Formula; Symmetry; System; Method; Result; experiment
chalcopyrite copper gallium ditelluride; -; +3% uniaxial strain along [110]; DFT-HSE06; "theoretical lowest direct bandgap 1.249 eV; strain energy 5.227 meV atom⁻¹; uniaxial stress (tension positive) 1.991 GPa"; CuGaTe2 (I-42d): band gap = 1.24 eV (300 K, p-type)
D022-type trinickel aluminide; -; -; AM05; "N(E) within ~0.2 eV of EF 1.242 states/eV per atom; Fermi velocity averaged over the Fermi surface 1.851 10⁵ m/s"; -
D022 VPd3; I4/mmm; +2% biaxial strain in the (001) plane, other dimensions held; MACE-MPA-0 (machine-learned potential); "strain energy 12.98 meV atom⁻¹; ⟨σ∥⟩ (tension positive) 6.586 GPa"; -
Mg4SSe2Te; P-4m2; -; PET-OMAD-S (machine-learned potential); "Voigt–Reuss–Hill shear modulus 12.88 GPa; Hill Young's modulus EH 35.24 GPa; elastic constant C11 67.00 GPa; elastic constant C12 28.72 GPa; elastic constant C13 40.29 GPa; elastic constant C33 49.12 GPa"; -